Computed values

amorphous InGaZnO4 of low density (5.24 g/cm³), O atom (bonded to 1 In and 2 Ga; 2.57 Å from the defect) at an O vacancy holding two H (charge 0; as two H on metals; the missing O was bonded to 2 Ga and 1 Zn; nearest metals Ga at 1.7 Å, Ga at 1.9 Å, Zn at 3.4 Å, In at 3.9 Å and Ga at 4.1 Å) | r2SCAN (remark: not checked against measurements; a learned potential made the glass; with the core hole its sign may differ) | O 1s XPS binding energy shift (initial-state approximation) referenced to the mean of all O sites in the defect-free film: 0.09 eV | initial-state chemical shift of the O 1s XPS binding energy from the same atom's defect-free value: 0.14 eV